Computed values

r²SCAN molecular dynamics predicts that the recoil ejection of OH from the surface of hydroxylated α-Al2O3(0001), with 5.1 terminal OH and 5.1 bridging OH per nm² (kick along the outward normal to the group OH as a whole, which has 1 O-Al bond to the surface and whose O lies 0.61 Å below the highest atom, 1.37 nm² cell at 0 K, one trajectory after a recoil of 6.835 eV) has a magnetic moment within the OH's atomic spheres (at 6.39 fs) of 0.00 μB, a magnetic moment within the OH's atomic spheres (at 14.08 fs) of 0.00 μB, a magnetic moment within the OH's atomic spheres (at 23.03 fs) of 0.00 μB, a magnetic moment within the OH's atomic spheres (at 36.53 fs) of 0.54 μB and a magnetic moment within the OH's atomic spheres (at 51.53 fs) of 0.61 μB.

r²SCAN molecular dynamics gives the recoil ejection of OH from the surface of α-cristobalite SiO2(101) with 2.4 OSiMe3 and 2.4 OH per nm² (kick along the outward normal to the group OH as a whole, which has 1 O-Si bond to the surface and whose O lies 4.38 Å below the highest atom, 1.63 nm² cell at 0 K, one trajectory after a recoil of 7.402 eV) a magnetic moment within the OH's atomic spheres (at 6.15 fs) of 0.00 μB, a magnetic moment within the OH's atomic spheres (at 13.6 fs) of 0.00 μB, a magnetic moment within the OH's atomic spheres (at 22.52 fs) of 0.43 μB, a magnetic moment within the OH's atomic spheres (at 34.52 fs) of 0.60 μB, a magnetic moment within the OH's atomic spheres (at 49.52 fs) of 0.62 μB and a magnetic moment within the OH's atomic spheres (at 67.52 fs) of 0.67 μB.